Crystal, Space group, System, Method, Remark, Result
PdPb₂, "I4/mcm, no. 140", "(101) facet, 6.8-Å-thick slab", r2SCAN+SOC, doubtful: it includes the strain energy of another functional's geometry, γ_surf 0.55 J/m2
YIn₂Cu₃O₆, "C2/m, no. 12", "(010) facet, 5.1-Å-thick slab", DFT (PBEsol), -, calculated E_g 0.90 eV